First-principles data

| Compound | Symmetry | Method | Coherence fraction κ_C/(κ_P + κ_C) at 300 K from r2SCAN BTE calculations [%] | Mean phonon thermal conductivity at 300 K calculated with the r2SCAN functional [W/(m·K)] | Ratio of κ_L in the most conductive direction to that in the least conductive at 300 K (Boltzmann transport, r²SCAN) | κ_lat along the lowest-conductivity axis (T = 300 K, BTE, r²SCAN) [W/(m·K)] | Average frequency-normalised phonon broadening at 300 K at the r2SCAN level [%] |
|---|---|---|---|---|---|---|---|
| Sm2VO4(PO4) | C2/m | Boltzmann equation in r2SCAN | 5 | 7.59 | 1.59 | 5.80 | 1.7 |